Computed values

When a surface Ru atom (bonded to 6 Al and 4 Ru, and to 2 C of the adsorbate; 0.2 Å above the adsorbate-free surface's top heavy atom) beside intact adsorbed tricarbonyl(1,3-cyclohexadiene)ruthenium on bare RuAl(110) surface (surface concentration Γ = 1.00 nm⁻²) is calculated with RPBE ΔSCF on r2SCAN+rVV10 geometries (remark: its lab check passed, but had no case like this; its calibration, in a metal, may not carry over), the core-level Ru 3d5/2 binding energy (from the Fermi level, calibrated to one measured line) is 279.27 eV.